Crystal, Symmetry, Case, Theory, Remark, Result
tetragonal Ta2BaO6, P4/mmm, "neutral vacant O site (2-fold site), 36-atom cell", optB88-vdW, "doubtful: the moment doesn't fit the electron count, so bands are partly filled on this k-mesh", total magnetic moment per cell 1.271 μB; largest on-site spin moment 0.179 μB
rhombohedral ordered MoS1.5Se0.5, R3m, "substitutional I on the Se site (site 1 of 2), 1 in 6", rVV10, doubtful: it relaxed to a cell whose proportions differ from the given one's by over 8%, theoretical E_LUMO − E_HOMO 0.000 eV
tetragonal NbGaBa2O6, P4/mmm, "neutral vacant Ba site, 30-atom cell", r2SCAN, -, total magnetic moment per cell 2 μB; largest on-site spin moment 0.336 μB
orthorhombic HfSc4Y, Amm2, "substitutional Zr on the Y site, 1 in 6", r2SCAN, -, length of lattice vector a 5.202 angstrom; lattice constant b 3.320 angstrom; cell parameter along the c axis 17.53 angstrom; mean distance between the dopant and its 12 nearest neighbours 3.290 angstrom; change in cell volume per atom -1.142 %
In3Al2NP4, Cm, "neutral Al vacancy (next to 1 N), 30-atom cell", r2SCAN, -, largest displacement magnitude among host-lattice atoms 2.270 angstrom
rhombohedral Mo6Ta, R-3, "(11-20) surface plane, 17.6 Å film", PBEsol, -, γ_surf 3.41 J m-2
rhombohedral Sn2InAu, R3m, "(11-20) surface plane, 6.5 Å film", PBEsol, -, vacuum work function 4.12 eV
monoclinic Sn2AgNi3Sb, Cm, -, HSE06, doubtful: it includes the strain energy of another functional's geometry, formation energy from the elements -0.14 eV/atom
orthorhombic ordered W0.5Mo0.5Te2, Pmn21, "two-dimensional structure, 1 layer", optB88-vdW, -, theoretical band gap 0.00 eV
monoclinic NaPSe3, C2/m, -, HSE06, -, length of lattice vector a 11.76 angstrom; lattice constant b 8.145 angstrom; cell parameter along the c axis 6.896 angstrom; crystallographic density Dx 3.522 g/cm^3; mean distance to the closest neighbouring atom 2.340 angstrom; β (conventional cell) 123.9 degrees
orthorhombic Bi2Pd5Sr, Immm, "(001) surface plane, 11.5 Å film", r2SCAN, -, γ_surf 0.96 J m-2
A15 Mo3Ge, Pm-3n, "substitutional Nb on the Mo site, 1 in 24", HSE06, -, substitution energy E_sub -0.65 eV
tetragonal NiTi4Ge3, I4/mcm, -, r2SCAN, -, magnetic moment 0.41 Bohr magnetons per atom
AlB2-type Ga2Ba, P6/mmm, "(11-20) surface plane, 4.4 Å film", r2SCAN, -, mean distance to the closest neighbouring atom 2.766 angstrom; slab thickness between the outermost nuclei 2.434 angstrom; shortest interatomic contact 2.362 angstrom
orthorhombic NiMgO3, Pnma, "(001) surface plane, 7.3 Å film", r2SCAN, doubtful: the gap is so narrow that the bands may be crossed or inverted, theoretical band gap 0.05 eV
monoclinic Ga3P2Sb, Cm, -, PBEsol, -, formation energy from the elements -0.24 eV/atom